Calculated properties

HSE06 gives a vacancy–S defect pair (V_Al–S_N) in aluminum nitride (charge -1, spin 1/2, about C1 symmetry, nucleus: N with 4 Al at 1.88 to 1.90 Å, 2.89 Å from the atom with the most spin, the higher in isotropic coupling's size of 2 such) a ¹⁴N Fermi contact hyperfine constant of 4.21 MHz, a ¹⁴N anisotropic hyperfine constant b (A∥ = a + 2b) of 2.27 MHz, a ¹⁴N nuclear quadrupole coupling constant of 0.11 MHz, an asymmetry parameter η of 0.39, a net spin within the atom's Voronoi cell of 0.038 electrons and a site-projected net spin of s character (PAW sphere) of 0.002 electrons. r2SCAN predicts that Pd migration by the interstitial mechanism in Ni2Si (Pnma) (axes b < a < c) (remark: not checked against measurements; the whole cell distorts, so it may depend on the cell's size) has a diffusion barrier along [010] of 1.42 eV, a migration barrier in all three dimensions of 1.58 eV and a highest saddle-point energy along the Pd diffusion path relative to bulk Pd of 4.54 eV. PBEsol on rescaled r2SCAN geometries gives a free-standing 0.62 nm diameter [10-10] nanowire of ditantalum nitride (P-3m1, #164) (periodic Ta8N4 cell of 12 atoms, current parallel to the wire, at 300 K) (remark: not checked against measurements; another spin state competes) a ballistic Landauer conductance of 3.99 G₀, a conductance per unit cross-section in the ballistic limit of 1.04 ×10¹⁵ S/m², a (G_bal/A)/(G_bal/A)_bulk of 1.49, a conductivity relative to bulk at the same constant relaxation time of 0.575 and a majority-spin ballistic conductance fraction G_maj/(G_maj + G_min) of 56 %. HSE06 gives interstitial H near the SiO2/Ge(001) interface (0.4 Å into the amorphous SiO2 from interface 2, bonded to 1 O at charge +1, bonded to 1 O at charge -1, Fermi level at the VBM of Ge, against H2 molecules) (remark: one site in one model; not checked against measurements) a defect formation energy in charge state +1 of -0.05 eV. r2SCAN ΔSCF on r2SCAN+rVV10 geometries predicts that an F atom (bonded to Si of the surface) of reacted BF3 (split into BF2 (on N and Si) and F (on Si)) on bare (0001)-oriented β-Si3N4 surface (adsorbate coverage of 0.67 per nm²) (remark: not checked against measurements; the surface is metastable, as it has a lower form; other products may be lower) has a F 1s XPS chemical shift referenced to the F atom bonded to B in the free BF3 molecule of -2.88 eV, an initial-state contribution to the fluorine 1s chemical shift from fluorine bonded to boron in BF3 vapour of -0.65 eV and a final-state component ΔE_final of the F 1s shift from F bonded to B in BF3 gas of -2.23 eV. harmonic transition-state theory on r2SCAN+rVV10//rev-vdW-DF2 gives the reaction CO* → C* + O* on Si/Ti-terminated C54-TiSi2(131) (axes a < b < c) (remark: the same calculation in rev-vdW-DF2 missed its lab check on barriers) a log10 of the forward rate constant in s⁻¹ at 200 °C of 1.8, a log10 of the forward rate constant in s⁻¹ at 300 °C of 3.7, a log10 of the forward rate constant in s⁻¹ at 400 °C of 5.1 and a log10 of the reactive sticking probability at 300 °C of 0.0. r2SCAN on HSE06 geometries gives an In–Ag defect pair (In_Zn–Ag_Zn) in zinc oxide (charge +1, spin 1/2, about C1 symmetry, nucleus: O with 4 Zn at 1.97 to 2.01 Å, 3.06 Å from the atom with the most spin) a ¹⁷O quadrupole coupling constant of 0.67 MHz and a net spin within the atom's Voronoi cell of 0.015 electrons. RPBE//rev-vdW-DF2 gives the reaction Rh(EtCp)(chd)* → Rh(cyclo[C(CHCH3)CHCHCHCH])(chd)* + H* on Rh(111) precovered with 7.6 CO per nm² (1.57 nm² cell, chd: 1,3-cyclohexadiene) (remark: any barrier to entering the layer is left out) an energy of the activated complex relative to the reactant in the gas phase of 1.68 eV. r2SCAN predicts that iron at the coincidence-lattice interface of copper (111) with the titanium-terminated (111) face of TiN (one impurity atom per 0.66 nm², near-coincidence match of 4:3 surface cells, in-plane rotation 30°, misfit accommodated by straining TiN -2.4% and -2.4%) (remark: not checked against measurements; an idealized interface, with no sites tried inside the TiN) has an E_seg,min (from a bulk Cu substitutional site, negative if bound) of -0.35 eV. r2SCAN gives Ge on La's site in hexagonal La2O3 (P-3m1) (net spin 1 μB at charge 0 and 0 μB at charge -1, in a metastable form at charge -1) (remark: one charge is never the lowest (negative U); such barriers missed their lab check, and real ones can be far lower) a Marcus barrier for conduction-band electron capture by the 0 charge state of 0.03 eV. HSE06 on r2SCAN+rVV10 geometries gives zinc blende GaN with Be on 8.33% of the cation sites and Si on 8.33% of the cation sites (stress-free, one quasi-random Ga40Be4Si4N48 cell) (remark: this method missed its lab check) a calculated band gap (counting any defect levels) of 3.4 eV. rev-vdW-DF2 gives NH2NH adsorbed on Mo(321) precovered with 10.8 F per nm² (1.11 nm² cell) a Bader net charge Q_ads of -0.29 e, an adsorption-induced work function change of -0.38 eV and a largest harmonic frequency of the adsorbed species of 3378 cm⁻¹. r2SCAN predicts that an O vacancy near the interface of HfO2/SiO2 on Si0.75Ge0.25(001) strained to Si (2.6 Å into the amorphous SiO2 from interface 1, the upper (001) face of Si0.75Ge0.25 against SiO2, total charge 0, reaction: among the atoms of Si-Si + HF, a step that breaks F-H and forms Hf-O, O-Hf, Si-H and Si-F) (remark: one path at one site in one model; not checked against measurements) has an energy of the final state with respect to the neutral site plus free HF of -3.54 eV. r2SCAN+rVV10 gives an In atom (in C2H6In; bonded to 2 C, and to O of the surface) of the adsorbed product of the step InMe3 → InMe2* + Me* on Ru(0001), with a quarter layer of O in hcp hollows (2×2) (coverage 0.99 per nm²) (remark: the product may have lower forms) a bonded In–C distance of 2.13 Å, a length of the In-O bond to the substrate of 2.15 Å and a z coordinate relative to the highest non-hydrogen atom of the slab without adsorbate of 2.2 Å. LC-ωPBE-D3(BJ)/SMD//B3LYP-D4 with no outer waters and a literature proton hydration energy predicts that the aqueous equilibrium [Pb(C2O4)(H2O)2] ⇌ [Pb(C2O4)(OH)(H2O)]⁻ + H⁺ (ligand, in any protonation state: oxalate) (remark: the same calculation in ωB97M-V/SMD missed its lab check; the method's mean absolute error on like measurements is 4.1 log units) has a pKa (25 °C) of 12.0. PBEsol ΔSCF on r2SCAN geometries gives an added Ti atom (bonded to 5 O at 1.88 to 2.17 Å and 1 N at 2.05 Å; 2.1 Å into the amorphous HfO2 from the electrode's outer plane) at Ti on Hf's site (2.1 Å into the amorphous HfO2 from the electrode's outer plane) in a stack of amorphous HfO2 film with TiN(001) top and bottom electrodes (remark: atoms' shifts narrowly missed their lab check; one small model of the interface; the stack has a lower, rebuilt form; a final state screened by an electron from the metal, up to 1 eV under the poorly screened one) a Ti 2p3/2 CEBE (zero at EF, scale calibrated to one measured line) of 456.29 eV, a Ti 2p core-electron binding energy (CEBE) minus its mean inside the electrode without the defect of 0.68 eV, an initial-state contribution to the Ti 2p core-level shift relative to the mean line position inside the electrode without the defect of 1.02 eV and a Ti 2p CLS, final-state part (ref. electrode interior mean, no defect) of -0.34 eV.